Calculated properties

According to r2SCAN+rVV10 on rescaled rev-vdW-DF2 geometries, As in place of one Si atom in the top plane of the Ru/Si-terminated CsCl-type RuSi(110) surface (remark: the same calculation in rev-vdW-DF2 missed its lab check on pure metals) has a reaction energy of As-for-Si substitution by AsH$_3$ gas, with 3/2 H$_2$(g) and solid Si as by-products of -0.52 eV and an E$_{seg}$ (vs. equivalent site 4.2 Å deep, negative when this site is preferred) of -1.52 eV.
At the HSE06 on r2SCAN+rVV10 geometries level, monoclinic (P21/c) Hf0.5Zr0.5O2 with Y on 6.25% of the cation sites, Ce on 3.12% of the cation sites and compensating vacancies on 1.56% of the O sites (stress-free, one quasi-random Zr15Hf14Y2CeO63 cell) (remark: not checked against measurements) shows a relative energy (polar Pca2_1 phase = 0) of -50.6 meV per formula unit.
At the PBEsol + Landauer transport level, the hcp Ru(0001) / Nb-terminated A15 Nb3Al(001) junction (stack order bottom → top, 17:4 coincidence-lattice match, strained by at most 1.6%, twist angle 7° between consecutive crystals' close-packed rows) (remark: the same calculation in r2SCAN missed its lab check on sharp joins of pure metals; an idealized interface; may not be converged) shows a resistance–area product (RA) of 1.58 fΩ m², a ⟨R⟩ for electrons impinging from the bottom Ru lead of 76.5 %, a ⟨R⟩ from the top Nb$_3$Al side of 48.8 % and a Landauer conductance divided by cross-sectional area of 0.3953 ×10¹⁵ S/m².
At the r²SCAN level, S on Ni's site in NiAl in Pm-3m (remark: not checked against measurements) shows a relative formation energy of S (most stable site = 0) under extreme Ni-rich conditions, at which a native defect forms at no energy cost of 1.17 eV, a relative formation energy of S (most stable site = 0) under extreme Al-rich conditions, at which a native defect forms at no energy cost of 0.00 eV and a relative formation energy of S (most stable site = 0) at chemical potentials midway between the two limits of 0.14 eV.
According to transition-state theory on optB88-vdW//r2SCAN+rVV10, the reaction O-[C4H12NSi]* + HfCp2Cl2 → O-Hf(C5H5)2Cl* + [C4H12NSi]Cl (HfCp2Cl2 = dichlorobis(cyclopentadienyl)hafnium) at a full inhibitor layer of bis(dimethylamino)dimethylsilane (bound by SiMe2(NMe2)2 + H* → SiC4H12N* + C2H7N; 2.1 per nm²) on amorphous SiO$_2$ surface with an OH density of 4.1 nm⁻² (10 Pa gas pressure, 1.45 nm² cell) (remark: not checked against measurements; a higher saddle may lie on the way; one patch of a glass that a learned potential made; the slab has a lower form; with estimated vibrations) has a log10 of the net turnover frequency in s⁻¹ at 150 °C, neglecting competing reactions of -27.3, a log10 of the net turnover frequency in s⁻¹ at 250 °C, neglecting competing reactions of -22.7 and a log10 of the net turnover frequency in s⁻¹ at 350 °C, neglecting competing reactions of -19.5.
According to r²SCAN, a Ga atom (bonded to 4 O at 1.82 to 1.93 Å) in amorphous mixed oxide of indium, gallium and zinc in the atomic proportions 3:1:2 (defect-free, melt-quenched sample 2) (remark: such values missed their lab check; a learned potential made the glass) has a NQCC C_Q for Ga-71 of 21.4 MHz and an electric-field-gradient (EFG) asymmetry η of 0.41.
According to binary-encounter-Bethe (BEB) theory on Hartree-Fock orbitals with an ωB97M-V threshold, gaseous ZrO(OH)2 (name: dihydroxooxozirconium) (remark: not checked against measurements; Hartree-Fock's electronic state may differ from DFT's) has an electron-impact ionisation rate coefficient for Maxwellian electrons at kT = 2 eV of 1.7e-16 m³/s, an electron-impact ionisation rate coefficient for Maxwellian electrons at kT = 3 eV of 1.5e-15 m³/s, an electron-impact ionisation rate coefficient for Maxwellian electrons at kT = 5 eV of 1.1e-14 m³/s and an electron-impact ionisation rate coefficient for Maxwellian electrons at kT = 10 eV of 5.8e-14 m³/s.
At the rev-vdW-DF2 on r2SCAN+rVV10 geometries level, the reaction Si-N + CH3OH → Si-OCH3 + H-N of one molecule with one Si-N bond in a-SiCN:H with 39 at.% H (modeled as Si$_{36}$N$_{22}$C$_{28}$H$_{54}$) (single site selected for low E$_{TS}$, d(Si–N) = 1.75 Å, attacked Si bonded to 1 H + 3 N, leaving N to 3 Si, ∠Si–N–Si = 113° and 122° from this bond) (remark: not checked against measurements; the glass is a bond-switching model) shows a pre-reactive complex energy relative to the separated reactants (free molecule and empty glass) of -0.59 eV.
At the BEEF-vdW on rescaled rev-vdW-DF2 geometries level, substitutional Br at a top-layer Si site of the Si-terminated NbSi$_2$(10$\bar{1}$2) surface (Br does not stay on-site when relaxed) (remark: the same calculation in rev-vdW-DF2 missed its lab check on pure metals) shows a substitution energy of Br for Si (Br referenced to gas-phase HBr minus ½ H$_2$, Si to solid Si) of -1.06 eV and an E$_{seg}$ (vs. equivalent site 4.1 Å deep, negative when this site is preferred) of -4.24 eV.
At the RPBE//r2SCAN+rVV10 level, the reaction Zn(py)* + pyridine(g) → Zn(py)2* (py = pyridine) at a top Zn atom (originally bonded to 5 F) on (110) ZnF$_2$ (in-plane supercell area: 1.65 nm2) (remark: not checked against measurements; a state may be metastable) shows a reaction energy ΔE for taking up the ligand of 0.21 eV.
According to transition-state theory on r2SCAN+rVV10, the reaction C6H6N* + H2O → aniline + OH* at a full inhibitor layer of aniline (bound by aniline + OH* → C6H6N* + H2O; 2.3 per nm²) on hydroxylated m-ZrO$_2$($\bar{1}$11), bridging OH coverage 4.5 nm⁻² (10 Pa gas pressure, 1.33 nm² cell) (remark: this method missed its lab check on layers' densities and losses) has a log10 of the net turnover frequency in s⁻¹ at 150 °C, neglecting competing reactions of 0.9, a log10 of the net turnover frequency in s⁻¹ at 250 °C, neglecting competing reactions of 4.1, a log10 of the net turnover frequency in s⁻¹ at 350 °C, neglecting competing reactions of 4.5 and a log10 of the net turnover frequency in s⁻¹ at 450 °C, neglecting competing reactions of 4.4.
At the HSE06 ΔSCF on r2SCAN geometries level, substitutional Se on the O site in InGaZnO$_4$ in P2/m (Ga and Zn ordered in rows, charge +2, on the O site with 2 Ga at 1.90 Å and 2 Zn at 1.99 to 2.34 Å, atom: O with 1 Se at 1.84 Å and 2 In at 2.16 to 2.48 Å, 1.8 Å from the defect) (remark: such values missed their lab check) shows an O 1s binding energy shift with respect to the corresponding site in the pristine bulk of 1.92 eV and an O 1s core-level shift with respect to the site-averaged pristine bulk value of 1.69 eV.